Simulation summary

Compound & Symmetry & Functional & E_form [eV atom⁻¹] \\
\hline
ordered Sr₀.₇₅Ca₀.₂₅Br₂ & No. 139 & r2SCAN+D3(BJ)-ATM & -2.6 \\
NaZnAsO₄ & No. 82 & SevenNet-0 (machine-learned potential) & -1.6 \\